At the PBEsol with the coupling to phonons level, NbBeZn (space group Imma) shows a Sommerfeld coefficient γ of 2.95 mJ/(mol K²).

At the PBEsol with the coupling to phonons level, LaInSn₂ (space group P4/mmm) shows a Sommerfeld coefficient γ of 7.14 mJ/(mol K²).

According to PBEsol with the coupling to phonons, Li₂H (space group R-3m) has a Sommerfeld coefficient γ of 2.30 mJ/(mol K²).

According to PBEsol with the coupling to phonons, ScNb3Ru4 (space group Im-3m) has a Sommerfeld coefficient γ of 52.16 mJ/(mol K²).

At the PBEsol with the coupling to phonons level, Ac₂BiTe (space group R-3m) shows a Sommerfeld coefficient γ of 4.90 mJ/(mol K²).

At the PBEsol with the coupling to phonons level, LiMgPtSn (space group F-43m) shows a Sommerfeld coefficient γ of 3.36 mJ/(mol K²).

According to PBEsol with the coupling to phonons, YCuPb (space group P63mc) has a Sommerfeld coefficient γ of 1.09 mJ/(mol K²).

At the PBEsol with the coupling to phonons level, Ba₃Ag₂ (space group I4/mmm) shows a Sommerfeld coefficient γ of 18.66 mJ/(mol K²).